Simulation summary

crystal; symmetry; theory; remark; highest zone-center phonon frequency [cm⁻¹]
tetragonal Ti₃PdNi₂ intermetallic; P4/mmm; GGA-PBEsol; without LO-TO splitting; 256
orthorhombic Y₂Rh₂In intermetallic; Immm; SevenNet-l3i5 (machine-learned potential); without LO-TO splitting; 219
monoclinic ZrTeS₄; P2/m; MACE-MPA-0+D3(BJ) (machine-learned potential); without LO-TO splitting; 306
orthorhombic Ag₃AsSe₄; Pmn2₁; GGA-PBEsol; without LO-TO splitting; 261
Sc2In2GaN5; Immm; GGA-PBEsol; without LO-TO splitting; 613
monoclinic ordered MoS₁.₂Se₀.₈; Cm; PET-MAD-S 1.6+D3(BJ) (machine-learned potential); without LO-TO splitting; 424
tetragonal Ra₂TeF₂; I4/mmm; PET-MAD-S 1.6 (machine-learned potential); without LO-TO splitting; 211
cubic ordered NbW₀.₅Mo₀.₅; Fm-3m; GGA-PBEsol; without LO-TO splitting; 250
rhombohedral Sb₃Se₄; R-3m; rVV10; without LO-TO splitting; 165
tetragonal Hf₅Pd₃ intermetallic; P4/mmm; MACE-MPA-0 (machine-learned potential); without LO-TO splitting; 163
orthorhombic HfTi₂SiO₈; Cmm2; GGA-PBEsol; without LO-TO splitting; 825
tetragonal Ga₃Al₂As₂Sb₃; I-4m2; MACE-MPA-0 (machine-learned potential); without LO-TO splitting; 308
tetragonal Mg₂RhAu intermetallic; P4/mmm; MACE-MPA-0 (machine-learned potential); without LO-TO splitting; 296
FePt3Ni3; R3m; EAM (force field); without LO-TO splitting; 286
tetragonal Sc₅Ir₄Ga intermetallic; P4/mmm; GGA-PBEsol; without LO-TO splitting; 314
tetragonal CdHg₄Se₄Te; I-4m2; Stillinger-Weber (force field); without LO-TO splitting; 240
rhombohedral Sn₂Ge₃SeTe₄; R3m; GGA-PBEsol; without LO-TO splitting; 167
tetragonal tantalum manganese silicide (Ta₄MnSi); P4/mcc; GGA-PBEsol; without LO-TO splitting; 429
Hf2Pd2Au; Cmcm; GGA-PBEsol; without LO-TO splitting; 174
orthorhombic Ca₆Pd₅Ag intermetallic; Cmmm; SevenNet-0 (machine-learned potential); without LO-TO splitting; 204
hexagonal Sc₄C₂SSe; P-6m2; MACE-MPA-0 (machine-learned potential); without LO-TO splitting; 504
PdNi4; C2/m; MEAM (force field); without LO-TO splitting; 269
Rh2Zn; I4/mmm; PET-OMAD-S (machine-learned potential); without LO-TO splitting; 228
cubic strontium molybdenum fluoride (SrMoF₆); Fm-3m; MACE-MPA-0 (machine-learned potential); without LO-TO splitting; 587
V2PdAgS4; P-3m1; GGA-PBEsol; without LO-TO splitting; 532
monoclinic hafnium tin platinum selenide (Hf₂Sn₂PtSe₁₀); Cm; rVV10; without LO-TO splitting; 221
rhombohedral Hf₃S₂SeTe₃; R3; rVV10; without LO-TO splitting; 265
tetragonal Ti₃AuAl₂ intermetallic; P4/mmm; GGA-PBEsol; without LO-TO splitting; 321
monoclinic Sb₆Se₄Te₅; C2/m; MACE-MPA-0+D3(BJ) (machine-learned potential); without LO-TO splitting; 185
NiRhF6; P312; GGA-PBEsol; without LO-TO splitting; 537
monoclinic AgInSTe; Cc; GGA-PBEsol; without LO-TO splitting; 288
rhombohedral InGa₃N₂As₂; R3m; PET-MAD-S 1.6 (machine-learned potential); without LO-TO splitting; 614